Calculated properties

Crystal, Symmetry, Theory, Result
SnNb6S8, "P-3, trigonal", r2SCAN, formation enthalpy -1.2 eV per atom
TiTa4Nb4, "I4/mmm, tetragonal", r2SCAN, log-log slope of magnetic moment versus volume 7.88; bulk modulus 176 GPa
Co3Ni, "P63/mmc, hexagonal", r2SCAN, net magnetic moment μ 1.5 μ_B/atom
Sc7Au2Se2, "Imm2, orthorhombic", r2SCAN, Sc 3d contribution to N(E_F) in states per eV per Sc atom 0.91; Au 5d contribution to N(E_F) in states per eV per Au atom 0.091; Se 4p contribution to N(E_F) in states per eV per Se atom 0.034
CaNiCu, "Cm, monoclinic", r2SCAN, Ca 3d contribution to N(E_F) in states per eV per Ca atom 0.28; Ni 3d contribution to N(E_F) in states per eV per Ni atom 0.71; Cu 3d contribution to N(E_F) in states per eV per Cu atom 0.16
C5H6N2O2S, P-1, r²SCAN+rVV10, modulus of elasticity in shear 5.1 GPa; modulus of elasticity in tension 13.7 GPa; Poisson's coefficient ν 0.34; mass density 1.70 g/cm3; bulk modulus 13.2 GPa; universal anisotropy 5.5
LaPtInGa2, "P4/nmm, tetragonal", r2SCAN, ρ × λ (worst axis) 46.2 ×10⁻¹⁶ Ω m²
Li2AgPaS4, "P2/m, monoclinic", r2SCAN, Ag-site V_zz -1.69 ×10²¹ V/m²; Ag quadrupolar asymmetry parameter η_Q 0.39
ThPaNi2As2, P-3m1, r2SCAN, ε_1 at 633 nm 9.3; imaginary part of the dielectric function at 633 nm 18
BaCu4SbP2, P4/mmm, r2SCAN, ε_2^inter(3 eV) 7.5; ε_2^inter(5 eV) 7.0
Li8NbO6, P-1, r2SCAN, per-atom electron population of the occupied Nb(4d) states 2.9; occupied Nb 4d band centre relative to the VBM -5.23 eV; per-atom electron population of the occupied O(2p) states 5.3; occupied O 2p band centre relative to the VBM -5.24 eV
USbAs, P4/nmm, r2SCAN, R at λ = 450 nm 48 %; R at λ = 550 nm 51 %; R at λ = 633 nm 52 %; R at λ = 650 nm 53 %